DFT results

crystal & space group & system & theory & remark & result \\
\hline
Ca$_2$Au$_3$InGa$_4$ & P-4m2, #115 & Tl at the In position (TlIn), 1 of 4 replaced & HSE06 & - & density of states within about 0.4 eV of the Fermi energy 0.323 states/eV per atom \\
MnPt$_3$Cu & Cmcm, #63 & (001) slab, 7.7 Å thick & HSE12s & not the ground state & magnetization M 1.02 μB/atom \\
Y$_3$Te$_2$S$_2$ & P-1, #2 & neutral vacancy on the Y sublattice (VY) (next to 3 S and 3 Te), 35-atom simulation cell, with respect to the elemental phases & LDA & doubtful: it includes the strain energy of another functional's geometry & formation energy E$_f$ 3.68 eV \\
InGaNAs & Cm, #8 & - & PET-OMAD-S (machine-learned potential) & - & softest optical mode frequency at q = 0 (negative if unstable) 57.18 1/cm \\
TiNbNi$_2$Zn$_2$ & P-3m1, #164 & (10-10) slab, 14.7 Å thick & N12 & - & calculated VBM–CBM gap 0.00 eV \\
LuCuAl & P-62m, #189 & (10-10) slab, 12.1 Å thick & r2SCAN & - & mean nearest-neighbor separation 2.654 Å; slab thickness between the outermost nuclei 10.86 Å; minimum atomic pair distance r$_{min}$ 2.525 Å \\
Sr$_2$ZrTiO$_6$ & C2/m, #12 & neutral vacancy on the O sublattice (VO) (4-fold site), simulation box of 30 atoms & r2SCAN & - & net μ$_{spin}$ per cell 1.96 μ_B; largest local spin magnetic moment μ$_{spin}$ 0.263 μ_B \\
Y$_2$Pd$_3$ZnSi$_4$ & P-4m2, #115 & Au at the Pd position (AuPd) (4-fold site), 1 of 12 replaced & PBEsol & - & ΔE$_{sub}$ 0.71 eV \\